Simulation summary

LAK predicts that Sn$_3$SeTe$_2$ in P$\bar{3}$m1 (-1% axial strain in the [0001] direction) has a strain energy per atom of 0.498 meV atom⁻¹ and a uniaxial stress (+ tensile, − compressive) of -0.472 GPa.
DFT (PBEsol) predicts that YCoFeGe$_2$ in I$\bar{4}$m2 has a ΔE$_f$ of -0.62 eV/atom.
GLLB-SC gives CdHgZn$_2$Te$_4$ in Amm2 (Cm-type order, 46% pairs of dissimilar atoms) a hole effective mass m$_h$* harmonically averaged over directions of 0.151 m0.
DFT-LDA predicts that C$_6$H$_9$N$_5$Pd in P$\bar{1}$ (at a pressure of 8 GPa) (remark: doubtful) has a CBM effective mass of 3.83 m0.
r2SCAN meta-GGA gives Cs$_4$IrS$_4$ in C2/m (remark: not the ground state) a maximum atom-resolved spin moment of 1.379 Bohr magnetons.
r2SCAN meta-GGA predicts that La$_2$MoWN$_6$ in R3 has a crystal density of 8.160 g/cm3, an avg. NN distance r$_{NN}$ of 2.009 Å, a lattice constant a of 5.690 Å, a unit-cell edge length c of 13.97 Å and a ⟨d⟩ from the La site to its 6 NNs of 2.601 Å.
r2SCAN meta-GGA gives LiBiO$_2$ in P6$_3$/mmc a ΔE$_f$ of -1.40 eV/atom.
DFT (PBEsol) predicts that calcite-type magnesium carbonate has a calculated min. direct gap of 5.579 eV.
WC gives wolframite InTaO4 in P2/c (+2% biaxial strain in the (010) plane) (remark: doubtful) a hole effective mass m$_h$* harmonically averaged over directions of 3.930 m0.
DFT (PBEsol) gives TeS$_3$O$_8$ in C2 (remark: doubtful) a CBM effective mass of 5.18 m0.
r²SCAN+D3(BJ) gives CuS2C2O6F6 in P-1 (-1% uniaxial strain along [010]) a net magnetization of 0.06 Bohr magnetons per atom.
DD-RSH-CAM predicts that SrZrO$_3$ (strontium zirconium trioxide) in R3c (in the unit cell of SrTiO$_3$) has a calculated min. direct gap of 7.249 eV.